Calculated properties

With r2SCAN, we obtain for boron at the zinc position (site 2 of 2) in CdHg3S6Zn2 (P3m1) (1-in-6 replacement) an a-axis lattice constant of 4.009 Å, a lattice parameter c of 20.12 Å, a mean dopant-site bond length (CN = 4) of 2.012 Å and a volume change per atom of -1.276 %. With PBEsol, we obtain for KRhS2 (C2/m) a theoretical band gap of 1.03 eV. Calculations on the (010) surface of Ru2AgCu3 (Amm2) (6.3 Å film) with HISS (remark: doubtful: it includes the strain energy of another functional's geometry) yield a surface formation energy of 1.46 J/m2. Calculations on Ni4Rh(101) surface (I4/mmm) (10.0 Å thick) with PBEsol yield a near-Fermi-level density of states (DOS, window half-width ≈ 0.2 eV) of 1.693 states/eV per atom, a spin polarization P close to the Fermi level of -53.84 % and a largest local spin magnetic moment μ_spin of 0.801 μB. Calculations on FeIn15Se16 (P3m1) with r2SCAN+D3(BJ) yield a largest local spin magnetic moment μ_spin of 3.658 μB. With r2SCAN, we obtain for Ti substituting for Cd in wurtzite CdSe (P63mc) (5.56% Ti) (remark: doubtful: the moment doesn't fit the electron count, so bands are partly filled on this k-mesh) a M_tot per cell of 1.75 μB and a largest local spin magnetic moment μ_spin of 1.426 μB. Calculations on titanium at the zinc position in chalcopyrite-type P2SnZn (1-in-8 replacement) with SevenNet-l3i5 (machine-learned potential) yield a substitutional energy of -0.97 eV. With PBEsol, we obtain for gold at the copper position (site 1 of 8) in Al3Cu8Ru (P3m1) (doped with 12.5% gold) a near-Fermi-level density of states (DOS, window half-width ≈ 0.4 eV) of 0.405 states/eV per atom. With WC, we obtain for CoIr2Sc3 (P-3m1) (remark: doubtful: the average over energy may be far from the value at the Fermi level itself, and can even change the other way) a spin polarization P close to the Fermi level of 15.27 %. With HSE06+BSE, we obtain for an isolated sheet of ScSe2 (P-1) (layer number N = 1) a lowest direct exciton binding energy of 1.165 eV and a lowest optically allowed excitonic transition energy of 1.771 eV. Calculations on Fe2MoPt3(110) surface (P4/mmm) (7.6 Å thick) with EAM (force field) yield a surface formation energy of 2.48 J/m2. Calculations on the (11-20) surface of Cs2PtF6 (P-3m1) (9.3 Å film) with LDA yield an IP of 6.23 eV. With MS-B86bl, we obtain for Ba3Cl2Sn(100) surface (Immm) (9.5 Å thick) a theoretical band gap of 0.00 eV. Calculations on a neutral copper-on-sulfur antisite (next to 3 Cu and 1 Zr) in a sheet of Cu2S3Zr (calculated in a cell of 36 atoms) with HSE06 (remark: doubtful) yield an IP of 4.65 eV. With PBEsol, we obtain for Al3Co2Nb (P4/mmm) a bulk modulus K of 177 GPa. With r2SCAN, we obtain for scandium at the titanium position in Hf2O8SiTi (I-4m2) (1-in-4 replacement) an a-axis lattice constant of 6.679 Å, a lattice parameter c of 6.233 Å, a mean dopant-site bond length (CN = 4) of 1.921 Å and a volume change per atom of 1.087 %.